With TASK on r2SCAN+rVV10 geometries, we obtain for phosphorus-doped 2H-WS2 (P63/mmc) at a doping level of 5.7×10²⁰ atoms/cm³ (1.56% S-site substitution) (layered crystal in bulk form, neutral dopant superlattice, r2SCAN+rVV10 cell parameters of the undoped host, SOC excluded) (remark: the same calculation in HSE06 missed its lab check) a calculated hole-induced band gap change in the pristine host (jellium model, equal carrier density) of 0.004 eV, a Drude effective mass of the pure host with as many valence-band holes on a homogeneous negative background of 0.740 m_e and an unscreened ħω_p (undoped host, same hole concentration in jellium) of 1.03 eV.

Calculations on Nb on Si's site in 4H-SiC in P63mc (4H polytype, charge +1, on the Si site with 4 C at 1.88 to 1.89 Å, atom: C with 3 Si at 1.88 to 1.89 Å and 1 Nb at 2.02 Å, 2.0 Å from the defect) with HSE06 ΔSCF on r2SCAN geometries (remark: such values missed their lab check) yield a C 1s BE shift referenced to the same crystallographic site in the pristine host of 0.30 eV and a C 1s core-level binding energy shift relative to the average over C sites in the perfect crystal of 0.28 eV.

With RPBE + dilute-defect thermodynamics, we obtain for a V_Al center in CuAl2 in I4/mcm (remark: the same calculation in r2SCAN missed its lab check on diffusion in compounds) an Arrhenius formation energy at 300 °C at exact stoichiometry of 1.14 eV, an effective defect formation energy E_f,eff from the local Arrhenius slope of concentration at 300 °C, off-stoichiometric with 0.2 at.% excess Al of 1.34 eV and an effective defect formation energy E_f,eff from the local Arrhenius slope of concentration at 300 °C, off-stoichiometric with 0.2 at.% excess Cu of 0.95 eV.

With LAK on r2SCAN geometries, we obtain for an O atom (bonded to 2 Ga and 1 Zn; 2.91 Å from the defect) at an O vacancy holding one H (charge -1; as H on metal; the missing O was bonded to 1 In and 2 Ga; nearest metals Ga at 1.7 Å, In at 1.8 Å, Ga at 2.3 Å, Ga at 3.2 Å and Ga at 3.3 Å) in a-In–Ga–Zn–O with cation ratio In:Ga:Zn = 1:4:1 (remark: such values missed their lab check; a learned potential made the glass; metals trap two of the electrons, and in HSE06 such forms are almost never as stable as charge +1; the sign means little, as η is near 1) a C_Q (e²qQ/h) of ¹⁷O of -4.73 MHz.

With HSE06 on r2SCAN+rVV10 geometries, we obtain for Yb-doped zinc-blende GaN (25% of cations replaced) (relaxed lattice parameters and positions (zero stress), one Ga36Yb12N48 SQS, no configurational averaging) (remark: this method missed its lab check; 4f levels left out) a calculated energy band gap (counting any defect levels) of 3.12 eV.

Calculations on an N atom (in C6H6N; bonded to H and C, and to Si of the surface) of the adsorbed product of the step OH* + aniline → NHPh* + H2O on amorphous SiO2 with 4.1 OH per nm² (coverage 0.69 per nm²) with r2SCAN ΔSCF on r2SCAN+rVV10 geometries (remark: its lab check passed, but had no case like this; one small patch, and a learned potential made the glass; the surface is metastable, as it has a lower form; the product may have lower forms) yield a N 1s BE (vs. E_vac of the adsorbate-free surface, one-point calibration to experiment) of 404.59 eV.

With r2SCAN+rVV10, we obtain for the reaction Si-Si + NH3 → Si-NH2 + H-Si of one molecule with one Si-Si bond in amorphous Si:H at 10 at.% H concentration (cell composition H12Si108) (at one 2.48 Å bond picked for a low transition state, with the attacked Si bonded to 1 H and 3 Si, and the leaving Si to 4 Si at angles of 101°, 118° and 126° to the bond) (remark: not checked against measurements; a learned potential made the glass; other bonds change too; some cells of the glass have a lower form) an initial-state energy (molecule next to the bond) referenced to the free gas and the bare glass of -1.16 eV.

With r2SCAN+rVV10, we obtain for wurtzite-phase Al0.75Sc0.25N in which phosphorus occupies 4.17% of the anion positions (relaxed lattice parameters and positions (zero stress), one Al36Sc12P2N46 SQS, no configurational averaging) (remark: not checked against measurements) a lattice parameter a of 3.252 Å and a cell length c of 5.033 Å.

Calculations on an O atom (bonded to 1 Ga and 2 Zn; 3.58 Å from the defect) at interstitial H (charge +1; as a hydroxyl; nearest metals Zn at 2.5 Å, Zn at 2.5 Å, In at 2.8 Å, Zn at 3.4 Å and In at 3.5 Å) in InGaZnO4 in a low-density amorphous state at 5.53 g/cm³ with r²SCAN (remark: such values missed their lab check; a learned potential made the glass) yield a C_Q (e²qQ/h) of ¹⁷O of 5.38 MHz and an EFG tensor asymmetry of 0.77.

With CCSD(T)//ωB97X-D3(BJ), we obtain for the process WF3(NH2)(g) + e⁻ → WF2(NH2)(g) + F⁺(g) + 2e⁻ (remark: not checked against measurements; a ground state's spin is unsure) a thermochemical onset at 0 K of 22.56 eV.

With rev-vdW-DF2, we obtain for RuH(PF3)4 on the (0001) surface of ruthenium (remark: a bond is so stretched that an adsorbate may be little more than its pieces; some starts fell apart, so it may be short-lived) an adsorbate net charge from Bader charge analysis of -0.89 e, a work function change upon adsorption at one adsorbate per 1.59 nm² of 0.36 eV and a highest-frequency harmonic mode of the adsorbate of 914 cm-1.

Calculations on the loss of one H atom from adsorbed HCN to the Co(0001) surface, leaving CN* and H* with harmonic transition-state theory on optB88-vdW//rev-vdW-DF2 (remark: the same calculation in rev-vdW-DF2 missed its lab check on barriers) yield a log10 k_fwd (s⁻¹) at 200 °C of 4.9, a log10 k_fwd (s⁻¹) at 300 °C of 6.4, a log10 k_fwd (s⁻¹) at 400 °C of 7.5, a log10(k_rev/s⁻¹) at 300 °C, per site at unit coverages of 5.7 and a log10 of the reactive sticking probability at 300 °C of 0.0.

With r²SCAN, we obtain for V3B2 in P4/mbm (remark: not checked against measurements) a spin-summed Fermi surface area of 22.2 Å⁻², a mean Fermi velocity v_F of 4.67 ×10⁵ m/s and a N(E_F) of 0.308 states/(eV atom).

Calculations on the Mn + Kr system (two neutral atoms in free space) (zero of energy at infinitely separated atoms, lowest electronic state obtained) with scalar-relativistic CCSD(T) (remark: not checked against measurements; less sure, as one determinant describes the pair poorly) yield a pair potential V(r) at r = 1.5 Å of 17.43 eV.

With r2SCAN+rVV10, we obtain for a single Ir adatom at an Sb-substituted B-type step of Ir(111), with every second edge atom replaced by Sb (remark: this method missed its lab check on barriers; the search for paths was incomplete; the adatom is metastable, as it's lower once it enters or rearranges the surface; a saddle lies slightly off the traced path; the added element's arrangement is assumed) an upper-terrace surface diffusion activation energy, hop mechanism of 0.327 eV, an edge-diffusion activation barrier at the lower step edge (hop mechanism) of 0.869 eV, an activation energy for hopping down over the step edge, starting at the upper edge of 1.082 eV, an excess energy of the hop-down transition state over the terrace-hop transition state of 0.798 eV, an activation energy for step descent via the exchange mechanism, starting at the upper edge of 0.491 eV and a Schwoebel barrier for exchange at the step edge (descent saddle less terrace saddle) of 0.207 eV.

Calculations on a 3-atom Ir cluster on single-layer hexagonal BN (most stable cluster geometry obtained, surface reaction not included) with rev-vdW-DF2 (remark: the same calculation in r2SCAN+rVV10 missed its lab check) yield an average adatom–adatom binding energy per atom of the cluster, isolated-adatom reference (positive = attractive) of 2.61 eV, an adatom detachment energy (one atom, final state an isolated adatom) of 3.94 eV, a formation energy per atom with respect to bulk metal of 4.08 eV and a per-atom atomisation energy of the adsorbed cluster into gas-phase atoms, leaving the clean slab of 3.63 eV.